O vacancy with 2 added H atoms near the amorphous Al2O3/amorphous InGaZnO4 interface, at a depth of 1.6 Å in amorphous InGaZnO4 from interface 2; r2SCAN meta-GGA (remark: one site in one model; includes a wider rearrangement of the stack; a lower structure may be missing; not checked against measurements); binding energy of 2 H relative to free atoms (positive = bound), in charge state +2 before and after: 5.10 eV